Computed values

BeCdSe2 (Pna2_1, No. 33), Bi_Se (site 1 of 2), on 1 of 16 sublattice sites by DD-r2SCANH -> computed electronic gap between occupied and empty levels 1.166 eV, total spin magnetic moment of the cell 1 μB, maximum spin magnetic moment on a single atom 0.208 μB
LiNbO3-type ZnPbO3 (R3c, No. 161), neutral V_Pb, 40-atom simulation cell by SCAN -> computed electronic gap between occupied and empty levels 0.000 eV
HgSbTeI (Cm, No. 8), Ga_Hg, on 1 of 6 sublattice sites by DFT (LDA) (remark: doubtful: it relaxed to a cell whose proportions differ from the given one's by over 8%) -> computed electronic gap between occupied and empty levels 0.000 eV
In4NAs3 (P2_1, No. 4), neutral V_In (site 2 of 4), 32-atom simulation cell by hybrid DFT (HSE06) -> computed electronic gap between occupied and empty levels 0.000 eV
GaAlAsSb (R3m), neutral Sb-on-Al antisite (next to 3 As and 1 Sb), 32-atom cell by r2SCAN+D3(BJ) -> computed electronic gap between occupied and empty levels 0.000 eV
InSbO3 (R3m), Ge substituting for Sb, 1 in 7 by DFT (PBEsol) -> computed electronic gap between occupied and empty levels 0.805 eV
ScBiO4 (Cmmm, No. 65) by DD-r2SCANH -> computed electronic gap between occupied and empty levels 2.238 eV
Cu2CdGeSe3Te (Cm, No. 8), P_Te, on 1 of 4 sublattice sites by optPBE-vdW -> computed electronic gap between occupied and empty levels 0.000 eV
ordered BiSbSe0.5Te2.5 (C2/m, No. 12) by PBEsol+D3(BJ) -> computed electronic gap between occupied and empty levels 0.000 eV
beta-gallium monotelluride, P_Ga, dopant: P, 25% by DFT (LDA) -> computed electronic gap between occupied and empty levels 0.000 eV
Sn2SSe2Te (C2/m), Sb substituting for Te, 1 in 4 by hybrid DFT (HSE06) -> computed electronic gap between occupied and empty levels 0.000 eV
SnGe12Si (R3m), neutral Ge vacancy (site 7 of 12), 42-atom cell by DFT (r2SCAN) -> computed electronic gap between occupied and empty levels 0.000 eV
ordered Sn0.0625Ge0.5625Si0.375 (R3m, No. 160), neutral V_Ge (site 5 of 9), 48-atom simulation cell by DFT (r2SCAN) -> computed electronic gap between occupied and empty levels 0.000 eV
ordered Cd0.5Zn0.5O (Cmmm, No. 65), Al_Cd, on 1 of 8 sublattice sites by DFT (PBEsol) -> computed electronic gap between occupied and empty levels 0.000 eV
Mg2Pb5S5Se2 (Cm, No. 8), Cl_S (site 5 of 5), on 1 of 15 sublattice sites by DFT (r2SCAN) -> computed electronic gap between occupied and empty levels 0.000 eV
NaInSeTe (Cc, No. 9), Sb_Te, on 1 of 8 sublattice sites by hybrid DFT (HSE06) -> computed electronic gap between occupied and empty levels 1.170 eV, total spin magnetic moment of the cell 1 μB, maximum spin magnetic moment on a single atom 0.458 μB
chalcopyrite silver aluminum ditelluride, Pt_Ag, on 1 of 8 sublattice sites by hybrid DFT (HSE06) -> computed electronic gap between occupied and empty levels 0.858 eV, total spin magnetic moment of the cell 1 μB, maximum spin magnetic moment on a single atom 0.472 μB
SrSi2 (P4332), Ge substituting for Si, 1 in 16 by DFT (r2SCAN) -> computed electronic gap between occupied and empty levels 0.000 eV
Mg16PSe15 (Imm2) by revPBE0 -> computed electronic gap between occupied and empty levels 2.336 eV, maximum spin magnetic moment on a single atom 0.498 μB
VMoF6 (R-3, No. 148) by PBEsol+U -> computed electronic gap between occupied and empty levels 0.233 eV
K3CoN6O12 (Fm-3), neutral H interstitial, 44-atom cell by DSH -> computed electronic gap between occupied and empty levels 5.237 eV, total spin magnetic moment of the cell 1 μB, maximum spin magnetic moment on a single atom 0.305 μB
Ti4SnTe8 (R-3m), Se substituting for Te (4-fold site), 1 in 16 by DFT (PBEsol) -> computed electronic gap between occupied and empty levels 0.000 eV
KGa (Pnma, No. 62), neutral V_Ga, 32-atom simulation cell by hybrid DFT (HSE06) -> computed electronic gap between occupied and empty levels 0.000 eV
Sc6ReO12 (R-3, No. 148) by HSE12s -> computed electronic gap between occupied and empty levels 1.870 eV, maximum spin magnetic moment on a single atom 0.568 μB
CdGa2Se2Te2 (P1, No. 1), neutral V_Ga (site 2 of 2), 35-atom simulation cell by HSE12s -> computed electronic gap between occupied and empty levels 0.619 eV, total spin magnetic moment of the cell 1 μB, maximum spin magnetic moment on a single atom 0.381 μB
Ga5AlSb6 (Pm, No. 6), Te_Sb (site 5 of 6), on 1 of 12 sublattice sites by TM -> computed electronic gap between occupied and empty levels 0.000 eV
K3TaSeTe3 (R3m, No. 160), neutral Te_Ta, 32-atom simulation cell by hybrid DFT (HSE06) (remark: doubtful) -> computed electronic gap between occupied and empty levels 0.577 eV
hexagonal perovskite Ba5Nb4O15, Ca_Nb (3-fold site), on 1 of 4 sublattice sites by rMS-RPBEl -> computed electronic gap between occupied and empty levels 0.891 eV
NiZnGeO4 (Cmcm, No. 63), F_O (2-fold site), on 1 of 16 sublattice sites by DFT (PBEsol) (remark: not the ground state; doubtful: the moment doesn't fit the electron count, so bands are partly filled on this k-mesh) -> computed electronic gap between occupied and empty levels 0.000 eV
ordered In0.5Al0.5As0.25Sb0.75 (P1, No. 1), neutral Sb_As, 32-atom simulation cell by vdW-DF2 -> computed electronic gap between occupied and empty levels 0.156 eV
Al6Ge5 (R-3c, No. 167), Ru_Al, on 1 of 24 sublattice sites by hybrid DFT (HSE06) -> computed electronic gap between occupied and empty levels 0.000 eV
ordered Ge0.125Si0.875 (Pmn2_1, No. 31), neutral V_Ge, 32-atom simulation cell by GFN1-xTB (tight binding) -> computed electronic gap between occupied and empty levels 0.000 eV